With r2SCAN, we obtain for a (110) slab of Cr2MnV [F-43m] (6.0 Å thin film) (remark: doubtful: the run may have ended in a false, metastable or unconverged electronic or spin state) an avg. NN distance r_NN of 2.508 angstrom, a slab thickness between the outermost nuclei of 4.728 angstrom and a minimum interatomic distance of 2.431 angstrom. Calculations on the (10-10) surface of Au5Ag [P-62m] (17.2 Å film) with r2SCAN yield an avg. NN distance r_NN of 2.818 angstrom, a slab thickness between the outermost nuclei of 15.70 angstrom and a minimum interatomic distance of 2.732 angstrom. Calculations on the (001) surface of Cr4SnS8 [F-43m] (10.0 Å film) with r2SCAN yield an avg. NN distance r_NN of 2.360 angstrom, a slab thickness between the outermost nuclei of 7.918 angstrom and a minimum interatomic distance of 2.277 angstrom. Calculations on the (100) surface of Ti2TaGe2 [P4/mbm] (10.2 Å film) with r2SCAN yield an avg. NN distance r_NN of 2.590 angstrom, a slab thickness between the outermost nuclei of 8.876 angstrom and a minimum interatomic distance of 2.535 angstrom. Calculations on a sheet of PdTa2Te6 [C2/m] (2 layers) with r2SCAN+rVV10 yield an avg. NN distance r_NN of 2.715 angstrom, a thickness t measured between outermost atomic centres of 10.96 angstrom and an average interlayer spacing of 6.780 angstrom. With r2SCAN, we obtain for a (100) slab of ordered Hg0.75Zn0.25Se [I-42m] (12.0 Å thin film) an avg. NN distance r_NN of 2.484 angstrom, a slab thickness between the outermost nuclei of 12.45 angstrom and a minimum interatomic distance of 2.370 angstrom. With r2SCAN, we obtain for Co5Ru4 [I4/mmm] (remark: doubtful) an avg. NN distance r_NN of 2.535 angstrom. Calculations on a (11-20) slab of ordered Zr0.5Ti0.5As [P6_3mc] (7.4 Å thin film) with r2SCAN yield an avg. NN distance r_NN of 2.520 angstrom, a slab thickness between the outermost nuclei of 6.128 angstrom and a minimum interatomic distance of 2.432 angstrom.